hybrid DFT (HSE06) gives TiSi(010)/Si(110) interface with S substituted for Si (areal density 1.59 × 10¹⁴ cm⁻²) (remark: the contact is strongly strained; an idealized interface; the same calculation in r2SCAN failed its lab check) an impurity energy at the interface relative to the Si interior of -2.62 eV, an energy to transfer the dopant from the TiSi interior to the interface of -1.15 eV and a partition energy in TiSi relative to Si of -1.47 eV. r2SCAN+rVV10 predicts that MoO3(100)/cubic CdSe(110) has a W_sep of 0.23 J/m2, a minimum atom–atom distance between film and substrate of 2.77 angstrom and an interfacial dipole shift of 0.94 eV.